Crystal & Space group & System & Method & Remark & Result \\
\hline
F₂ on clean Cu(100) & - & coverage 0.99 per nm², reacted: split into 2 × F (on Cu), 1 F-F bond opened & rev-vdW-DF2 & the same calculation in r2SCAN+rVV10 missed its lab check & reactive adsorption energy from the gas (negative if exothermic) -6.06 eV \\
AlN & P63mc & Fe on Al's site at the threading mixed (a+c) dislocation, Burgers vector 1/3⟨11-23⟩, line along [0001], glide plane (1-100), lowest core structure found, one defect per 10.0 Å of line & HSE06 on r2SCAN geometries & the same calculation in r2SCAN missed its lab check in Si; may not be converged with the cell's size & binding energy to the dislocation (positive if they attract, Fermi level 1.35 eV above the valence band) 1.17 eV; binding energy to the dislocation (positive if they attract, Fermi level 4.15 eV above the valence band) 1.59 eV \\